Simulation summary

GGA-PBEsol predicts that SnInAl2Cu2Sc2 in Cmmm (biaxial ε∥ = +2.25%, (100) plane) (remark: doubtful) has an energy relative to the unstrained cell of 8.141 meV/atom.
PET-OMAD-S (machine-learned potential) predicts that Y5P4Sb in R-3m (biaxially strained by -4.5% in the (10-10) plane, cell otherwise fixed) has an energy relative to the unstrained cell of 65.36 meV/atom and a mean in-plane stress, positive in tension of -11.02 GPa.
MS-PBEl predicts that Sn3Hf2Se10 in C2/m has a density of states within about 0.4 eV of the Fermi level of 0.181 states/eV per atom.
GLLB-SC predicts that Co4ZnMgS8 in F-43m (biaxial ε∥ = -1%, (111) plane) has a calculated band gap of 1.2 eV.